Calculated properties

- α-cristobalite SiO2(101) with 4.9 single silanols per nm², S atom (in C8H21HfN2S; bonded to H and Hf; accepting an H bond from O) of the adsorbed product of the step O-Hf(NEt2)3* + H2S → O-Hf(NEt2)2(SH)* + HNEt2 (earlier: Hf(NEt2)4 binds at O-H and loses NEt2 as HNEt2), coverage 0.61 per nm²: PBEsol ΔSCF on r²SCAN+rVV10 geometries (remark: not checked against measurements; the product may have lower forms) S 2p3/2 BE shift from S with 2 bonded H neighbors in H<sub>2</sub>S vapor -2.73 eV
- clean monoclinic ZrO<sub>2</sub>(-111) surface, S atom (in CH3S; bonded to C, and to 2 Zr of the surface; accepting an H bond from O) of reacted MeSH (split into CH3S (on Zr) and H (on O)), 0.75 nm⁻² coverage: r²SCAN ΔSCF on r²SCAN+rVV10 geometries (remark: not checked against measurements; other products may be lower) core-level S 2p3/2 binding-energy shift (relative to S bonded to H and C in gaseous MeSH) -2.81 eV, initial-state part of the S 2p3/2 shift (relative to S bonded to H and C in gaseous MeSH) -0.38 eV, final-state (screening) part of the S 2p3/2 shift (relative to S bonded to H and C in gaseous MeSH) -2.43 eV